Calculated properties

When an O atom (bonded to 3 In and 1 Zn; to 4 In without the defect; 3.08 Å from the defect) at an O vacancy (charge +2; the missing O was bonded to 2 In and 2 Zn; nearest metals Zn at 2.1 Å, In at 2.3 Å, Zn at 2.5 Å, In at 3.0 Å and In at 3.6 Å) in amorphous In-Zn oxide (In:Zn = 1:1) is calculated with DFT (r2SCAN) (remark: such values missed their lab check; a learned potential made the glass; includes a lasting rearrangement of the glass), the ¹⁷O quadrupolar coupling constant C_Q is 3.34 MHz and the ηQ is 0.41.
When structurally amorphous Mo₄₈N₁₂O₄₀ (liquid-quenched, without atomic vibrations) is calculated with r²SCAN + Kubo-Greenwood on PBEsol geometries (remark: this method missed its lab check on glasses; the true value may be far higher, owing to localization; a learned potential made the glass), the ρ0 is 381 μΩ cm.
We ran DFT (r2SCAN) on wurtzite ZnO doped with 4.17% Mn on the cation sites (zero stress, one Zn₄₆Mn₂O₄₈ SQS supercell, best unconstrained minimum-energy path found for switching 48 f.u.) (remark: not checked against measurements) and found that its ferroelectric switching barrier is 59.8 meV per formula unit.
We ran rev-vdW-DF2 on the CF₃C(O)CCO/Rh(100) adsorption system (remark: this method missed its lab check) and found that its ΔEf [H₂O(g)/CH₄(g)/HF(g)/H₂(g) reference] is 6.31 eV.
When F₂-adsorbed slab of hydroxylated β-Ga₂O₃(010) with 5.8 terminal OH and 5.8 bridging OH per nm² (adsorbed as the whole molecule, 0.73 per square nanometre) is calculated with r²SCAN+rVV10 (remark: not checked against measurements; partly dissociated, with a bond stretched by over 18%; at best metastable, as a reacted form is lower in r2SCAN+rVV10), the E_ads (negative for stable adsorption) is -0.54 eV.
When the band of the bend of OH bonded to Si (mixed with the Si-O stretch of OH bonded to Si; motion of the slab's own bonds; the 2nd highest in wavenumber of 3 such; one mode per cell) at the reacting site before the step Ge-O-H* + Hf(NMe2)4 → Ge-O-Hf(NMe2)3* + HNMe2 (earlier: GeCl4 binds at O-H and loses Cl as HCl, then H2O replaces the grafted group's Cl with OH, releasing HCl (three times)) on α-cristobalite SiO₂(101) with a single-silanol density of 4.9 nm⁻² (simulation cell of 1.6 nm²) is calculated with DFT (PBEsol) (remark: not checked against measurements), the IIR per cell (E ⊥ surface) is 0.6 km/mol.
When Cdᵢ migration in dititanium nitride (Ti₂N) in No. 136 is calculated with DFT (r2SCAN) (remark: not checked against measurements), the Em along [001] is 0.32 eV, the Em (3D) is 2.31 eV and the dissolution energy of Cd at the rate-limiting saddle point (reference: bulk cadmium) is 6.73 eV.
We ran DFT (r2SCAN) on a perfect crystal of hcp Ru (loaded normal to the (303̄1) plane at 0 K, laterally constrained and unsheared, in its minimal cell (no slip allowed)) and found that its mean lateral stress at the highest normal stress, tension positive is 22.3 GPa.
We ran DFT (r2SCAN) on Ti on Hf's site next to Y on Zr's site in HfZrO4 in Pc (polar orthorhombic phase, Hf and Zr in alternate (001) planes, charge -1) and found that its Q_O (Bader, single atom at r = 0.9 Å from the defect centre) is -1.25 e, its Q_O (Bader, single atom at r = 2.1 Å from the defect centre) is -1.25 e, its Q_O (Bader, single atom at r = 2.2 Å from the defect centre) is -1.32 e, its Q_O (Bader, single atom at r = 2.6 Å from the defect centre) is -1.31 e, its Q_O (Bader, single atom at r = 2.7 Å from the defect centre) is -1.29 e and its Q_O (Bader, single atom at r = 2.8 Å from the defect centre) is -1.34 e.
When an N atom (bonded to 2 H and N) of gaseous methylhydrazine (MeNHNH2) (molecule in vacuo) is calculated with CCSD(T) with a fixed core hole on r²SCAN+rVV10 geometries, the N 1s chemical shift referenced to the nitrogen atom bonded to 3 H in the free NH₃ molecule is 0.24 eV.
When Al(C5H5)Cl2* → AlCl₂* + C5H5* over Al/Ir-terminated IrAl(110) is calculated with optB88-vdW//rev-vdW-DF2 (remark: the same calculation in rev-vdW-DF2 missed its lab check; an adsorbate's ring lies on the surface, and has nearly left its metal), the reaction barrier measured from the adsorbed reactant is 0.81 eV.
We ran rev-vdW-DF2 on the band of the rock of GeH3 bonded to Ir (mixed with the bend of IrH bonded to 9 Ir; 2 modes per cell) at the reacting site after the step GeH4 → GeH3* + H* on bare Ir(111) (1.0 nm² cell) (remark: not checked against measurements; the product may have lower forms) and found that its IIR per cell (E ⊥ surface) is 0.0 km/mol.
When a single tantalum adatom at an A-type step, with its square microfacet, on Zr(0001) is calculated with RPBE (remark: the same calculation in r2SCAN+rVV10 missed its lab check on barriers; the adatom is metastable, as it's lower once it enters or rearranges the surface; it may sink or react before it hops; the slab's magnetism may be an artefact), the hop barrier for an adatom attached at the step's foot, moving along the step is 0.552 eV.
We ran DD-PBE0 on HSE06 geometries on a vanadium-for-gallium substitution in zinc-blende gallium(III) arsenide (charge -1, spin 3/2, about C3v symmetry, nucleus: Ga with 4 As at 2.44 to 2.47 Å, 3.98 Å from the atom with the most spin, mean of 6 alike) (remark: the isotropic part lacks core polarization) and found that its isotropic hyperfine parameter a(⁶⁹Ga) is 38.4 MHz and its b(⁶⁹Ga) (axial hf term, A∥ = a + 2b) is 0.69 MHz.
We ran DFT (r2SCAN) on interstitial O near the interface of monoclinic HfO2(001) on amorphous SiO2 (0.3 Å into the monoclinic HfO2 from interface 2, bonded to 2 Si at charge +2, bonded to 2 Si at charge -2) (remark: one site in one model; shallow levels aren't counted; the defect moves or rebonds away from this site; its depth differs with its charge) and found that its stable charge state with the Fermi level at the VBM of monoclinic HfO₂ is 2 e and its stable q for EF = CBM of monoclinic HfO₂ is -2 e.
We ran hybrid DFT (HSE06) on Mo-site Ga in free-standing 2H-MoSe₂ single layer (remark: the spin is unsure; such sites, shapes and spins missed their lab check) and found that its net spin polarization N_↑ − N_↓ in the +1 charge state is 2 μB, its net spin polarization N_↑ − N_↓ in the 0 charge state is 3 μB and its net spin polarization N_↑ − N_↓ in the -1 charge state is 2 μB.